Calculated properties

amorphous InGaZnO4 (cooled at 270 K/ps), O atom (bonded to 1 In and 2 Ga; 3.31 Å from the defect) at interstitial H (charge -1; as a hydroxyl; nearest metals Ga at 2.3 Å, Ga at 2.6 Å, In at 2.9 Å, Ga at 2.9 Å and Zn at 3.0 Å); HSE06 on r2SCAN geometries (remark: such values missed their lab check; a learned potential made the glass; metals trap two of the electrons, and in HSE06 such forms are almost never as stable as charge +1; includes a lasting rearrangement of the glass); quadrupole coupling C_Q of ¹⁷O 5.90 MHz
amorphous multicomponent oxide with In, Ga and Zn cations in a mole ratio of 4:1:1, O atom (bonded to 2 In and 1 Ga at 1.93 to 2.15 Å), pristine structure from quench run 1; r2SCAN with semicore states (remark: such values missed their lab check; a learned potential made the glass); quadrupole coupling C_Q of ¹⁷O 2.97 MHz
amorphous In-Ga-Zn oxide (In:Ga:Zn = 3:1:1), O atom (bonded to 3 In and 1 Ga; 3.34 Å from the defect) at interstitial H (charge +1; as a hydroxyl; nearest metals In at 2.4 Å, In at 2.8 Å, Zn at 2.8 Å, In at 2.8 Å and In at 2.9 Å); HSE06 on r2SCAN geometries (remark: such values missed their lab check; a learned potential made the glass); quadrupole coupling C_Q of ¹⁷O -2.20 MHz
amorphous multicomponent oxide with In, Ga and Zn cations in a mole ratio of 1:3:2, O atom (bonded to 1 In, 1 Ga and 2 Zn; 3.06 Å from the defect) at interstitial H (charge -1; as H on metal; nearest metals Zn at 1.6 Å, Ga at 1.8 Å, Zn at 2.8 Å, Zn at 2.9 Å and Ga at 2.9 Å); LAK on r2SCAN geometries (remark: such values missed their lab check; a learned potential made the glass; usually not the lowest form at this charge); quadrupole coupling C_Q of ¹⁷O -1.55 MHz